DFT results

Nb5Bi (Cmmm, No. 65), (100) facet, 6.9 Å thick layer
functional: PET-MAD-S 1.6 (machine-learned potential)
surface energy per unit area: 1.88 J m-2

Ti3In3Al2 (P-62m, No. 189), (10-10) facet, 12.8 Å thick layer
functional: r²SCAN+rVV10
surface energy per unit area: 1.59 J m-2

rutile MoO2 (P42/mnm), (110) surface, 9.8 Å film
functional: r²SCAN
surface energy per unit area: 1.27 J m-2

CoPSe (P2_13, No. 198), (001) facet, 5.5 Å thick layer
functional: PET-OMat-S (machine-learned potential)
surface energy per unit area: 0.36 J m-2

VW4Si10 (Fmmm, No. 69), (001) facet, 11.3 Å thick layer
functional: r²SCAN
surface energy per unit area: 2.47 J m-2

TaCo2Ni (R-3m, No. 166), (0001) facet, 6.2 Å thick layer
functional: HSE
remark: doubtful: it includes the strain energy of another functional's geometry
surface energy per unit area: 1.80 J m-2

Mn4Co3Ni (I4/mmm), (100) surface, 6.0 Å film
functional: r²SCAN+rVV10
remark: doubtful: it includes the strain energy of another functional's geometry
surface energy per unit area: 2.66 J m-2

Ti3ZnAl (Cmcm), (010) surface, 10.3 Å film
functional: vdW-DF-cx
remark: doubtful: it includes the strain energy of another functional's geometry
surface energy per unit area: 2.62 J m-2

BaIrIn2 (Cmcm, No. 63), (110) facet, 4.1 Å thick layer
functional: HSE
remark: doubtful: it includes the strain energy of another functional's geometry
surface energy per unit area: 0.74 J m-2

ordered PdGe0.5Si0.5 (P4mm, No. 99), (110) facet, 4.8 Å thick layer
functional: r²SCAN+rVV10
remark: doubtful: it includes the strain energy of another functional's geometry
surface energy per unit area: 0.96 J m-2

Ag5Al (Cmmm, No. 65), (010) facet, 6.0 Å thick layer
functional: r²SCAN+D4
surface energy per unit area: 1.28 J m-2

Fr2ThI6 (P-3m1, No. 164), (0001) facet, 13.7 Å thick layer
functional: GAM
surface energy per unit area: 0.05 J m-2

FeCo5 (P-62m, No. 189), (10-10) facet, 14.8 Å thick layer
functional: MACE-MPA-0 (machine-learned potential)
surface energy per unit area: 2.57 J m-2

CrMn2Ni (Fm-3m, No. 225), (110) facet, 4.0 Å thick layer
functional: MEAM (force field)
surface energy per unit area: 1.53 J m-2

AgInTe2 (Pna21), (010) surface, 13.6 Å film
functional: r²SCAN
surface energy per unit area: 0.25 J m-2

LaYIrGa (Amm2, No. 38), (010) facet, 4.2 Å thick layer
functional: BEEF-vdW
remark: doubtful: it includes the strain energy of another functional's geometry
surface energy per unit area: 0.88 J m-2